DFT results

the dissociation of adsorbed SiCl4 into adsorbed SiCl3 and Cl on the Si-terminated C54-TiSi2(111) surface precovered with 3.7 CH3CH(CH3)O/nm² (lateral cell area: 1.36 nm²) was studied in optB88-vdW//rev-vdW-DF2 (remark: the same calculation in rev-vdW-DF2 missed its lab check on clean surfaces' barriers; the surface itself rearranges; the barrier may be too low, as DFT didn't follow the whole path), where its reaction barrier measured from the adsorbed reactant equals 0.84 eV and its saddle-point energy with respect to the gaseous reactant equals 0.15 eV.
Within optB88-vdW//rev-vdW-DF2, the surface reaction H2O_ads → OH_ads + H_ads on Ir(111) with 7.8 × 10¹⁴ cm⁻² of preadsorbed Cl (lateral cell area: 1.03 nm²) (remark: the same calculation in rev-vdW-DF2 missed its lab check on clean surfaces' barriers; the layer rearranges into a higher form than its reference, and a lower one may exist; the search may have missed a lower arrangement of the layer) is found to have a reaction barrier measured from the adsorbed reactant of 1.54 eV, an activation energy of the reverse reaction from the separately adsorbed products of 0.41 eV, a saddle-point energy with respect to the gaseous reactant of 0.67 eV and a ΔE_a,app (covered − clean), with gas-phase reference states of 0.39 eV.
SiF2I2* → SiFI2* + F* on the Ni/Si-terminated NiSi(010) surface (lattice parameters b < a < c) was studied in optB88-vdW//rev-vdW-DF2 (remark: the same calculation in rev-vdW-DF2 missed its lab check; the path may rise further; only an estimate, as no saddle converged), where its reaction barrier measured from the adsorbed reactant equals 0.19 eV and its saddle-point energy with respect to the gaseous reactant equals -0.48 eV.
the surface reaction Ti(N(CH3)2)Cl2(ads) → TiCl2(ads) + N(CH3)2(ads) on Ti5Si3(0001) with mixed Si/Ti termination was studied in rev-vdW-DF2 (remark: this method missed its lab check; the program warned about an electronic state), where its reaction barrier measured from the adsorbed reactant equals 0.58 eV.
the reaction CoCp(CO)2* → Co(cyclo[CCHCHCHCH])(CO)2* + H* on Co/Si-terminated CoSi2(110) was studied in RPBE//rev-vdW-DF2 (remark: it probably has a faster way to split), where its reaction barrier measured from the adsorbed reactant equals 1.02 eV and its saddle-point energy with respect to the gaseous reactant equals 0.74 eV.
the reaction Al(iPr-amd)I* → AlI* + iPr-amd* on Al/Cu-terminated θ-CuAl2(101) (iPr-amd: N,N'-diisopropylacetamidinate) was studied in rev-vdW-DF2 (remark: this method missed its lab check), where its reaction barrier measured from the adsorbed reactant equals 1.20 eV.
the reaction Ni(CH2CHCH2)(Cp)* → Ni(cyclo[CCHCHCHCH])(CH2CHCH2)* + H* on Al/Ni-terminated NiAl(110) precovered with 22.4 Ni per nm² (0.94 nm² cell) was studied in rev-vdW-DF2 (remark: this method missed its lab check on clean surfaces' barriers; the surface itself rearranges; the program warned about an electronic state; an adsorbate's ring lies on the surface, and has nearly left its metal; an adsorbed state may be short-lived; the barrier may be too high, as the path starts above the reactants' lowest state; only an estimate, as no saddle converged), where its reaction barrier measured from the adsorbed reactant equals 1.01 eV.
the reaction Al(CH3CH(CH2)CH3)2(Me-amd)* → Al(CH3CH(CH2)CH3)2* + Me-amd* on Al-terminated Ni2Al3(10-11) (Me-amd: N,N'-dimethylacetamidinate) was studied in rev-vdW-DF2 (remark: this method missed its lab check), where its reaction barrier measured from the adsorbed reactant equals 0.36 eV and its saddle-point energy with respect to the gaseous reactant equals -2.00 eV.
Within r2SCAN+rVV10//rev-vdW-DF2, the surface reaction WO2Cl2* → WOCl2* + O* on silicon-terminated tetragonal WSi2(112) precovered with 4.0 N(CH3)2/nm² (lateral cell area: 1.24 nm²) (remark: the same calculation in rev-vdW-DF2 missed its lab check on clean surfaces' barriers; the surface itself rearranges; the layer rearranges into a higher form than its reference, and a lower one may exist) is found to have a reaction barrier measured from the adsorbed reactant of 1.05 eV and a ΔE_a,app (covered − clean), with gas-phase reference states of 1.24 eV.
Within optB88-vdW//rev-vdW-DF2, the reaction SiBrCH3* → CH3* + SiBr* on Si-terminated Mo5Si3(110) (remark: the same calculation in rev-vdW-DF2 missed its lab check) is found to have a reaction barrier measured from the adsorbed reactant of 1.65 eV.
Within RPBE//rev-vdW-DF2, the surface reaction MoO2I2_ads → MoOI2_ads + O_ads on Mo(110) with 14.3 × 10¹⁴ cm⁻² of preadsorbed Al (lateral cell area: 1.12 nm²) (remark: it may split as it lands) is found to have a reaction barrier measured from the adsorbed reactant of 0.42 eV.
the reaction AlH(Cp)* → Al(Cp)* + H* on Al/Cu-terminated η2-CuAl(001) (axes b < c < a) was studied in optB88-vdW//rev-vdW-DF2 (remark: the same calculation in rev-vdW-DF2 missed its lab check), where its reaction barrier measured from the adsorbed reactant equals 0.44 eV.
Within r2SCAN+rVV10//rev-vdW-DF2, the reaction Rh(CH2CHCHCH2)(Cp)* → Rh(Cp)* + CH2CHCHCH2* on Rh(111) precovered with 1.9 (Cp) per nm² (lateral cell area: 1.57 nm²) (remark: the same calculation in rev-vdW-DF2 missed its lab check on clean surfaces' barriers; an adsorbate's ring lies on the surface, and has nearly left its metal; an adsorbed state may be short-lived; the barrier may be too high, as the path starts above the reactants' lowest state; DFT didn't follow the whole path; the slab's lower magnetic state isn't used) is found to have a reaction barrier measured from the adsorbed reactant of 1.24 eV.
Within rev-vdW-DF2, MoBr4* dissociation into MoBr3* and Br* on Si-terminated Mo3Si(110) with 14.8 preadsorbed H atoms per nm² (lateral cell area: 1.35 nm²) (remark: this method missed its lab check on clean surfaces' barriers; the layer rearranges into a higher form than its reference, and a lower one may exist; an adsorbed state may be short-lived) is found to have a reaction barrier measured from the adsorbed reactant of 0.32 eV.
the reaction (CH3)2NNH2* → CH3N(CH2)NH2* + H* on Ru(0001) precovered with 1.3 PhEt per nm² (1.59 nm² cell, PhEt: ethylbenzene) was studied in r2SCAN+rVV10//rev-vdW-DF2 (remark: the same calculation in rev-vdW-DF2 missed its lab check on clean surfaces' barriers), where its reaction barrier measured from the adsorbed reactant equals 0.71 eV.
the splitting of surface-bound SiHBr2 into surface-bound SiBr2 and one hydrogen adatom on the molybdenum/silicon-terminated (110) face of tetragonal MoSi2 was studied in rev-vdW-DF2 (remark: this method missed its lab check), where its reaction barrier measured from the adsorbed reactant equals 0.69 eV.